At the r2SCAN+DMFT at 600 K with a fixed double counting, paramagnetic, with an assumed rate for phonons level, Sc2Fe3Si (P63/mmc) shows an electrical resistivity at 600 K from dynamical mean-field theory of 133 μΩ-cm.